Calculated properties

According to PBE, Y2InN3 (Immm) has a G_VRH of 90.73 GPa, an aggregate Young's modulus Y (VRH) of 227.7 GPa, a polycrystalline Poisson's ratio ν (Hill average) of 0.255, a polycrystalline longitudinal sound velocity of 6.508 km/s and a polycrystalline shear wave velocity of 3.733 km/s.
At the PBE level, Pd2Pt2GeSi3 (#6) (under biaxial strain of -2% in the (001) plane) shows a density of states within about 0.2 eV of the Fermi energy of 0.267 states/eV per atom, an energy relative to the unstrained structure of 8.939 meV/atom and an average in-plane normal stress (+ tensile, − compressive) of -4.608 GPa.
At the r2SCAN+rVV10 level, GeBi2S2Te2 (#119) shows a volume per atom of 29.4 Å³ per atom.
According to PBEsol, Rh3Si2 (#164) (under biaxial strain of -1% in the (0001) plane) has a density of states within about 0.2 eV of the Fermi energy of 0.239 states/eV per atom, an energy relative to the unstrained structure of 2.894 meV/atom and an average in-plane normal stress (+ tensile, − compressive) of -3.276 GPa.